Simulation summary

Within DFT (PBEsol), Co2 Nb1 Ni1 (No. 25) (remark: doubtful: it includes the strain energy of another functional's geometry) is found to have an E_form of -0.05 eV/atom.
divanadium nitride (No. 166) was studied in DFT (PBE), where its atomic volume equals 10.7 Å3/atom.
ordered Sn0.5Si0.5O2 (No. 3) was studied in PBE+D3(BJ), where its atomic volume equals 13.8 Å3/atom.
Within DFT (PBEsol), IrRh2Al3 (C2/m) (-3.6% biaxial strain in the (001) plane, other dimensions held) is found to have an average of the two in-plane principal stresses (tension taken as positive) of -23.78 GPa.
Within DFT (PBE), C2 Si1 Ti1 (No. 156) (uniaxial strain ε = -1% along [0001]) is found to have a ΔE vs. the undeformed cell of 1.110 meV/atom and a σ_uniaxial (tensile > 0) of -3.007 GPa.
A 2D form of Pt1 Se4 Sn1 was studied in DFT (PBEsol), where its ⟨d_NN⟩ equals 2.539 Å, its thickness t measured between outermost atomic centres equals 3.001 Å, its lattice constant a equals 3.757 Å, its cell length b equals 6.491 Å and its ⟨d_NN⟩ (Sn site, 6-fold coordination) equals 2.698 Å.
Within SevenNet-0 (machine-learned potential), Co2 Fe2 Mn1 Ni7 (No. 38) (biaxially strained by -1.2% in the (001) plane) is found to have an atomic volume of 10.9 Å3/atom.
HfMoN2 (P-6m2) was studied in DFT (PBEsol), where its mean density of states in a window of roughly ±0.2 eV centred on E_F equals 0.373 states/eV per atom.
Within DFT (PBEsol), Na4 O8 S1 Se1 (No. 22) (uniaxial strain ∥ [100]: -3.6%, transverse dimensions constant) is found to have a calculated band gap E_g of 3.91 eV.
Within r²SCAN+rVV10, B1 N2 Sc1 (No. 164) is found to have an atomic volume of 9.9 Å3/atom.
Hf2 O9 Pb3 Sn1 (No. 6) (with the lattice vectors of Pb3Ti2SnO9) was studied in HSE06 hybrid DFT, where its calculated smallest direct gap equals 3.761 eV.
Within r²SCAN+D3(BJ), a sheet of NaSbSeTe (-1.2% uniaxial strain along a shortest lattice vector) is found to have an ionization potential (IP) of 4.53 eV.
Within GFN1-xTB (tight binding), Al3 As3 In2 P2 (No. 160) (biaxially strained by -0.5% in the (11-20) plane) is found to have an atomic volume of 23.2 Å3/atom.
Within BLYP, C1 O2 Ti2 (No. 119) is found to have a lowest zone-center optical phonon frequency (negative if imaginary) of 150.6 cm-1.
Co9 Nb1 Ta1 Ti1 (No. 99) was studied in DFT (PBEsol), where its atomic volume equals 11.3 Å3/atom.
La2 S1 Se2 (No. 187) (biaxially strained by -2.4% in the (10-10) plane) was studied in HSE06@PBE, where its calculated band gap E_g equals 1.98 eV.